compound & space group & case & theory & remark & 295 K resistivity of a square nanowire, 5 nm × 5 nm cross-section [μΩ-cm] & 295 K resistivity of a square nanowire, 10 nm × 10 nm cross-section [μΩ-cm] & 295 K resistivity of a square nanowire, 20 nm × 20 nm cross-section [μΩ-cm] & 295 K resistivity of a square nanowire, 50 nm × 50 nm cross-section [μΩ-cm] \\
\hline
LiBi & P4/mmm & averaged over orientations, single crystal with fully diffuse surfaces & r2SCAN + a Boltzmann size-effect model & not checked against measurements; its bulk resistivity comes from a calculation that missed its lab check & 37.7 & 25.4 & 19.4 & 16.0 \\